DFT results

the reaction Ta((CH3)3CN)(N(CH3)2)* → Ta(N(CH3)2)* + (CH3)3CN* on Al-terminated Al3Ta(110) precovered with 17.2 Al per nm², 1.4 nm² cell | RPBE//rev-vdW-DF2 (remark: the surface itself rearranges; the barrier may be too high, as the path starts above the reactants' lowest state; the saddle has no imaginary mode on a rigid slab; a lower path, on which other bonds change too, may exist) | activation energy (Ea) relative to the adsorbed reactant state 0.75 eV
clean m-HfO2(001), surface Hf atom (bonded to 5 O and H, and to C of the adsorbate; 0.8 Å below the adsorbate-free surface's top heavy atom) beside intact adsorbed GaMe3, coverage 0.95 per nm² | r²SCAN+rVV10 (remark: the surface is metastable, as it has a lower form) | smallest bond length d(Hf–O) 1.98 Å | largest bond length d(Hf–O) 2.36 Å | r(Hf-H) 2.36 Å | d(Hf–C_ads) 2.50 Å
2×1 reconstruction of the clean Ge(001) surface, reaction GeH3CH3(g) → GeH2CH3* + H* (dissociative adsorption) at neighbouring atoms of two dimers in one row (bare Ge and bare Ge), 2.56 nm² cell | transition-state theory on r²SCAN+rVV10 (remark: this method missed its lab check on barriers) | log rate (base 10, s⁻¹ per free site) with the gas at 1 Torr as the initial state, at 300 °C 0.5 | log rate (base 10, s⁻¹ per free site) with the gas at 1 Torr as the initial state, at 400 °C 0.7 | log rate (base 10, s⁻¹ per free site) with the gas at 1 Torr as the initial state, at 500 °C 0.8 | log10 of the rate constant in s⁻¹ from the adsorbed state at 300 °C 6.7 | log10 of the rate constant in s⁻¹ from the adsorbed state at 400 °C 7.6 | log10 of the rate constant in s⁻¹ from the adsorbed state at 500 °C 8.2
a-SiO2 with F coverage of 4.1 nm⁻², N atom (bonded to 2 C and Hf, and to Si of the surface) of intact adsorbed Hf(NEt2)4, coverage 0.69 per nm² | HSE06 ΔSCF on r²SCAN+rVV10 geometries (remark: its lab check passed, but had no case like this; one small patch, and a learned potential made the glass; the surface is metastable, as it has a lower form) | BE(N 1s) relative to E_vac of the surface prior to adsorption (single-line experimental calibration) 404.86 eV
a shorted capacitor of tetragonal (P4mm) KNbO3 (001) between Co-ended CoAl(001) electrodes, 16 cation planes thick, ending in NbO2 below and KO above, CsCl-type CoAl strained to fit the film, abrupt single-domain model, polarized toward the top interface, at the interface that the polarization points away from | r²SCAN+rVV10 (remark: not checked against measurements) | interlayer spacing between the last cation layer of the film and the first electrode layer 1.94 Å | corrugation of the electrode plane nearest the film 0.00 Å | Q_Bader/A of the electrode's nearer half 1.06 e/nm² | average net Bader charge of the outermost O in the film -1.19 e | furthest extent of the film's oxygen beyond its last cation layer towards the electrode 0.05 Å
ZrSe2 monolayer on a polar CuBiP2Se6 monolayer, √3×√3 on 1×1 cells, rotated by 30°, the polar layer strained to fit, as the polar layer's dipole switches from away from ZrSe2 to toward it | rev-vdW-DF2 (remark: not checked against measurements; sensitive to the choice of valence shells) | energy change ΔE -0.21 meV/Å^2
adsorbate-free Cu(110) surface, ordered monolayer of the carboxylic acid C7H6O2 (R-COOH → RCOO* + ½ H2, R = phenyl), 3.19 molecules per nm², 2 per cell | optB88-vdW on rev-vdW-DF2 geometries (remark: this kind of calculation missed its lab check; such changes were mostly too negative; noisy by about 0.05 eV; a thicker slab binds a little more weakly) | work function shift relative to the uncoated surface -0.53 eV
Cu(hfac)2 adsorbed on Al/Cu-terminated η2-CuAl(001) (axes b < c < a), hfac: hexafluoroacetylacetonate | RPBE//rev-vdW-DF2 (remark: the same calculation in rev-vdW-DF2 missed its lab check on binding energies) | G_ads (harmonic), 10 Pa, 200 °C -1.12 eV | G_ads (harmonic), 10 Pa, 300 °C -0.80 eV | G_ads (harmonic), 10 Pa, 400 °C -0.49 eV
gas-phase dissociative electron attachment e⁻ + Y(OH)(OiPr)2 → Y(OH)(OiPr)⁻ + OiPr | PBE0-D3(BJ)//ωB97X-D3(BJ) (remark: not checked against measurements) | thermochemical onset at 0 K 3.91 eV
gas-phase protolysis SiH(N(CH3)2)3 + CH3OH → Si(N(CH3)2)3(OCH3) + H2 | ωB97X-D3(BJ) | molar activation entropy from infinitely separated reactants along the singlet reaction path at 1 bar and 298 K -184.4 J/(mol K) | change in zero-point energy on going from the free reactants to the singlet transition state -1.8 kJ/mol
(OH + H)/Si(100)-(2×1) (one pair per dimer, all OH on one side of the row), surface Si atom (bonded to H and 2 Si, and to C of the adsorbate; 1.4 Å below the adsorbate-free surface's top heavy atom) beside reacted NiCp2 (inserted into a surface Si-Si bond), coverage 0.85 per nm² | HSE06 ΔSCF on r²SCAN+rVV10 geometries (remark: its lab check passed, but had no case like this; the surface is metastable, as it has a lower form; other products may be lower) | BE(Si 2p3/2) relative to E_vac of the surface prior to adsorption (single-line experimental calibration) 104.01 eV | ΔEB(Si 2p3/2) relative to the substrate line 0.33 eV
β-Si3N4(10-10) surface with 4.5 NH2 groups and 4.5 NH groups per nm², etch step (*N)3SiF + HCl(g) → (*N)2SiClF + *NH (HCl breaking the Si-N back bond), 1.32 nm² cell | r²SCAN+rVV10 (remark: charges from the smooth valence density) | total Bader charge Q of the gas-derived atoms in the adsorbed-product structure -0.32 e
Re on graphene (one adsorbed atom) | transition-state theory on PBEsol (remark: the same calculation in r2SCAN+rVV10 missed its lab check on barriers; assumes that the spin changes freely along the path; functionals disagree on its spin; the prefactor is assumed, and may be tenfold off) | single-path hopping rate in the most favourable direction at 25 °C 10000 s⁻¹ | single-path hopping rate in the most favourable direction at 100 °C 740000 s⁻¹ | single-path hopping rate in the most favourable direction at 250 °C 1.1e+08 s⁻¹ | single-path hopping rate in the most favourable direction at 400 °C 1.8e+09 s⁻¹
4H-SiC (P6_3mc), B_{Si}–Mg_{Si}, 4H polytype, charge +1, spin 1, on the quasi-cubic site of Si and the quasi-cubic site of Si, about C1 symmetry, nucleus: C with 3 Si at 1.85 to 1.87 Å and 1 Mg at 2.21 Å, 3.36 Å from the atom with the most spin | r²SCAN on HSE06 geometries (remark: in a test radical the isotropic part was over 25% off the all-electron value) | carbon-13 contact hyperfine coupling 30.0 MHz | ¹³C anisotropic hyperfine parameter b (A∥ = a + 2b) 15.7 MHz
the reaction HCN* → CH* + N* on Si-terminated TaSi2(10-12) precovered with 7.9 Si per nm², 1.53 nm² cell | harmonic transition-state theory on RPBE//rev-vdW-DF2 (remark: the surface itself rearranges) | common logarithm of the rate constant of the back reaction in s⁻¹ per site, at 300 °C and unit coverages -4.3
solid V(C10H21O)3O (C10H21O has SMILES CC(C)(C)C(C)([O-])C(C)(C)C), molecular crystal, space group C2/c, 4 formula units per primitive cell, an ordered model of a disordered crystal | r²SCAN-D4//rev-vdW-DF2 (remark: the same calculation in rev-vdW-DF2 missed its lab check on differences between like compounds) | static energy of sublimation ΔE_sub, phonons and molecular vibrations excluded 135.9 kJ/mol | enthalpy of sublimation at 298 K, estimated as the static sublimation energy minus 2RT 131.0 kJ/mol | D4 dispersion contribution to the static sublimation energy 104.5 kJ/mol
α-Al2O3 (R-3c), C_{Al}–Zn_{Al}, charge -1, spin 1/2, about C1 symmetry, nucleus: Al with 6 O at 1.75 to 2.12 Å, 3.09 Å from the atom with the most spin | DD-PBE0 on HSE06 geometries (remark: the sign means little, as η is near 1) | ²⁷Al nuclear quadrupole coupling constant (NQCC) -7.87 MHz
Ta (Im-3m), Fe on Ta's site at the top of the slip by 1/2[1-11] on (110) | r²SCAN | Bader charge on Fe at the site closest to the fault plane -0.70 e | nearest-neighbor distance of Fe on the site nearest the fault plane 2.667 Å | net atomic charge of Fe from Bader analysis, far from the fault -0.72 e | Fe nearest-neighbour distance far from the fault plane 2.779 Å | defect relaxation volume away from the fault, in the bulk-like region -6.9 Å3
GaF3(01-12) with an extra GaF3 formula unit, reaction Ga(HCOO)* + 2 F* → GaF2(HCOO)(g) at the added Ga atom (originally bonded to 6 F), 2.01 nm² cell | r²SCAN+rVV10 (remark: not checked against measurements; a state may be metastable) | etch product desorption energy 3.15 eV
vitreous GeO2, reaction Ge-O + NH3 → Ge-NH2 + H-O of one molecule with one Ge-O bond, mean over 3 typical bonds | r²SCAN on r²SCAN+rVV10 geometries (remark: barely checked against measurements; a learned potential made the glass; probably about 0.2 eV too low, to judge by coupled cluster on molecules; at some sites the attacked bond doesn't fully break; a higher saddle may lie on the way; at some sites it includes a lasting rearrangement of the glass; at some sites a higher saddle may lie on the way) | reaction barrier measured from the free molecule and the empty glass 1.07 eV
LaCl3 surface with (10-10) orientation, reaction La* + 3 Cl* + NMe3(g) → La vacancy + LaCl3(NMe3)(g) at a top La atom (originally bonded to 8 Cl), 1.96 nm² cell | rev-vdW-DF2//r²SCAN+rVV10 (remark: not checked against measurements) | net reaction energy per atom removed 3.11 eV
antimony interstitial in amorphous La2O3, charge +3, mean over cells | r²SCAN+rVV10 on r²SCAN geometries (remark: not checked against measurements; a learned potential made the glass; a saddle is unconfirmed; a lower path may be missing; the glass settles at the lowest site, which raises the barrier) | activation barrier for moving 10 Å from the ground-state site 7.20 eV
free-standing 1T-SnS2 monolayer with one Sn atom replaced by vanadium | dielectric-dependent range-separated hybrid r²SCAN (remark: the defect holds the carrier little better than the perfect sheet does; such values missed their lab check) | (+1/+2) CTL above the VBM 0.42 eV | (+1/+2) CTL below the CBM 3.17 eV | ε(+2/+1) vs. vacuum -7.61 eV
decomposition of chemisorbed or physisorbed CH3O to surface-bound CH3 and O on Hf/N-terminated HfN(100) | r²SCAN+rVV10//rev-vdW-DF2 (remark: not checked against measurements) | reaction energy with each species adsorbed separately -0.76 eV